HSE06 at r2SCAN's lattice gives interstitial N in alpha-quartz SiO2 in P3221 (charge -1, C1 symmetry, local vibrational mode: the only one, mainly a stretch of O-N, in a phonon gap) (remark: its lab check passed, but had no case like this) a mode frequency (harmonic) of 1067 cm-1.
rev-vdW-DF2 predicts that the band of the rock of SiH3 bonded to Ge (2 modes per cell) at the reacting site after the step SiH4(g) → SiH3* + H* (at the two atoms of one dimer (bare Si and bare Ge)) on otherwise H-covered Si(001)-2×1 (2.4 nm² cell) (remark: the product may have lower forms) has an intensity-weighted harmonic frequency ΣI_iω_i/ΣI_i of 489 cm-1.